Simulation summary

crystal & system & functional & remark & result \\
\hline
thermal atomic layer deposition of Ru on Ru(0001) using RuO$_{4}$, CH$_{3}$CH$_{2}$I and H$_{2}$, pulsed in that order & doses: 10 Pa for 2 s then 100 Pa for 10 s then 100 Pa for 10 s, with 5 s purges & a mean-field microkinetic model on optB88-vdW//rev-vdW-DF2 (worse than guessing on published processes) & this model missed its lab check; no growth of Ru, with solid RuO2 favoured; that may be false, as this functional puts deposition too far uphill & net growth per cycle of ruthenium at a deposition temperature of 100 °C 0.031 atoms/nm² \\
antipolar orthorhombic (Pbca) ZrO$_{2}$ co-doped with 12.5 cat.% La and 12.5 cat.% Nb & stress-free, Zr$_{24}$La$_{4}$Nb$_{4}$O$_{64}$ SQS supercell, one configuration & r2SCAN+rVV10 & - & ECN(La) 6.8; average length of bonds to La 2.375 Å; ECN(Zr) 6.7; average length of bonds to Zr 2.156 Å; ECN(Nb) 6.4; average length of bonds to Nb 2.043 Å \\
Ti-substituted Pca2₁ HfO$_{2}$, 6.25% of cation sites & (111) film, -1% biaxial strain, one Hf$_{30}$Ti$_{2}$O$_{64}$ SQS & r2SCAN+rVV10 & not checked against measurements & unit-cell parameter a 5.198 Å; lattice constant b 4.978 Å; lattice constant c 5.010 Å \\
isolated neutral Se–Pb atom pair & zero of energy at infinitely separated atoms, lowest electronic state obtained & scalar-relativistic ωB97M-V & not checked against measurements & pair potential V(r) at r = 0.8 Å 629.2 eV; pair potential V(r) at r = 0.9 Å 386.8 eV; pair potential V(r) at r = 1 Å 240.6 eV \\
monoclinic ZrO$_{2}$($\bar{1}$11) hydroxylated to 4.5 bridged OH groups/nm² & C atom (in C5HF6O2; bonded to 3 F and C; one of 2 alike) of reacted hexafluoroacetylacetone (enol) (split into C5HF6O2 (on Zr) and H (on O)), coverage 0.75 × 10¹⁴ cm⁻² & r2SCAN ΔSCF on r2SCAN+rVV10 geometries & not checked against measurements; other products may be lower & ΔE$_{B}$(C 1s) relative to the free Hhfac molecule's C bonded to 3 F and C (non-H neighbours at 1.32, 1.34, 1.35 and 1.54 Å) -1.31 eV; initial-state part of the C 1s shift (relative to C bonded to 3 F and C in gaseous Hhfac, 1.32, 1.34, 1.35 and 1.54 Å from its heavy neighbours) -0.15 eV; final-state (screening) part of the C 1s shift (relative to C bonded to 3 F and C in gaseous Hhfac, 1.32, 1.34, 1.35 and 1.54 Å from its heavy neighbours) -1.16 eV \\
aqueous oxidation of the Si-C bond of Si(OH)3-CH3 (a cluster model of a low-k organosilicate) by HO2⁻ & multistep oxidation in 1 M etchant with 3 extra explicit solvent waters & DLPNO-CCSD(T)/CBS//B3LYP-D4 plus ωB97M-V/SMD solvation & this method missed its lab check & ΔG of the reactant complex vs. separated reactants (25 °C) -8.6 kJ/mol; Gibbs energy of activation Δ‡G for TS1 measured from the isolated reactants (formation of the Si-O bond, 25 °C) 32.6 kJ/mol; Gibbs free energy of the intermediate (adduct) relative to the separated reactants at 25 °C 27.3 kJ/mol; Gibbs energy of the second transition state relative to the separated reactants (C-O forms, Si-C breaks, O-O breaks and H transfer, 25 °C) 97.8 kJ/mol; ΔG$_{PC}$ relative to isolated reactants (T = 25 °C) -339.5 kJ/mol \\
Ge-substituted Pca2₁ Hf$_{0.5}$Zr$_{0.5}$O$_{2}$, 6.25% of cation sites & one Hf$_{15}$Zr$_{15}$Ge$_{2}$O$_{64}$ quasi-random supercell as a single-domain (001) film, equibiaxial strain of -1%, Voigt axes set with 1 on the long axis and 3 on the polarization vector counted from the fluorite structure & LDA & not checked against measurements & stiffness tensor element c$_{44}$ 88 GPa; stiffness tensor element c$_{55}$ 88 GPa; stiffness tensor element c$_{66}$ 132 GPa \\
gas-phase dissociative electron attachment e⁻ + AsH(OMe) → As(OMe) + H⁻ & - & CCSD(T)//ωB97X-D3(BJ) & not checked against measurements & thermodynamic threshold (T = 0 K) 2.10 eV \\